Simulation summary

crystal  case  method  remark  result
Al2O3 glass  reaction Al-O + H2 → Al-H + H-O of one molecule with one Al-O bond, at one 1.83 Å bond picked for a low transition state and for a low product, with the attacked Al bonded to 5 O, and the leaving O to 3 Al at angles of 118° and 148° to the bond, in the product  r2SCAN+rVV10  a learned potential made the glass; other bonds change too  q_Bader(attacked Al) 2.47 e; Bader charge on the leaving O atom -1.52 e; Bader charge q of the attacking H from the incoming molecule -0.70 e; QTAIM charge of the transferred H atom 0.61 e
O-precovered Ru(0001) (0.25 ML, hcp sites, 2×2)  N atom (bonded to 2 C and Ti, and to Ru of the surface; one of 2 alike) of intact adsorbed Ti(NMe2)4, adsorbate coverage of 0.99 per nm²  r2SCAN ΔSCF on r2SCAN+rVV10 geometries  its lab check passed, but had no case like this  nitrogen 1s electron binding energy below the Fermi level after calibration against a single experimental peak 398.03 eV
Si(100)-(2×1), with one NH2 and one H on each dimer, and every NH2 on the same side of the row  band of the Si-N stretch of NH2 bonded to Si (mixed with the motion of the slab's own bonds; 4 modes per cell), 1.2 nm² cell  r2SCAN+rVV10  -  mean bond distance of the stretching bonds 1.744 Å; interatomic force constant along the bond axis, from the Cartesian Hessian 19.9 eV/Å²; weight of the assigned motion in the band 73 %
Ta adatom on fcc Ir(100), one per surface cell  surface unit cell of area 118 Å²  PBEsol + Boltzmann transport  the same calculation in r2SCAN missed its lab check  diffuse scattering fraction 1 - p (0 for specular scattering) 0.447; excess resistivity × film thickness per surface, thick-film limit 3.29 μΩ cm nm; σ_diff per defect 21.8 Å²; Δ(ρd) at 1 defect/nm², relative to the clean surface 1.60 μΩ cm nm